compound  system  functional  remark  result
BeTe(001)/Sc₃RuC₄ interface  -  DFT-r2SCAN  -  interfacial energy 0.08 J/m^2
Heusler Co₂MnGe(111)/orthorhombic YCuS₂(001)  -  r²SCAN+rVV10  this method failed a lab check: work of separation  interfacial work of separation 1.65 J/m^2
AlGaSb₂(001)/Eu interface  -  r²SCAN with HSE06 band edges  this method failed a lab check: a barrier's change between two contacts on one III–V crystal; this method failed a lab check: a barrier's change between two nitrides or other such compounds on Si or Ge  Ec − EF at the interface -0.01 eV; EF − Ev at the interface 0.86 eV
CdI₂/GaSe vdW heterojunction  -  r²SCAN+rVV10 with HSE06 band edges  -  conduction-band offset (CdI₂ minus GaSe) -0.197 eV
TaN(112̄0) [P6̄m2] contact on monoclinic Nb₂O₅(100)  -  r²SCAN+rVV10 with HSE06 band edges  this method failed a lab check: a barrier's change between two metals on one substrate  Ec − EF at the interface 0.28 eV; EF − Ev at the interface 3.83 eV
ZrNCl/phosphorene vdW heterojunction  -  HSE06 with r²SCAN's spin-orbit shift  -  theoretical band gap of phosphorene 1.554 eV; theoretical band gap of ZrNCl 2.881 eV
monolayer SnS2 on Mo(100)  -  r²SCAN+rVV10 with HSE06 band edges  the sheet didn't stay whole; this method failed a lab check: a barrier's change between two contacts, against spectra  Ec − EF at the interface 0.609 eV; EF − Ev at the interface 1.854 eV
bilayer Zr2AsTe2  -  r²SCAN+rVV10  this method failed a lab check: work of separation  work of adhesion 0.359 J/m^2
amorphous SiO2/largely crystalline HfO2 with an oxide layer of Ge  -  r²SCAN with HSE06's opening  a learned potential made the glass  theoretical slab band gap 4.738 eV
P6422 TaSi2(0001) on P21 Te2O5(10-1)  -  r²SCAN+rVV10  -  shortest interatomic distance across the interface 1.65 Å; interfacial dipole shift -0.91 eV
Sb_Si at the graded SiO₂/Si(111) interface  1.95×10¹⁴ cm⁻²  DFT-HSE06  a nearly equal site gives another shift; includes band bending; an idealized interface; this method failed its lab check  upward shift of the SiO₂ band edges relative to silicon caused by the dopant -0.75 eV
amorphous Al₂O₃ with a largely disordered CaPt metal gate, interfacial oxygen 2 nm⁻²  -  r²SCAN with HSE06 band edges  a learned potential made the glass; doubtful  EF − Ev at the interface 4.834 eV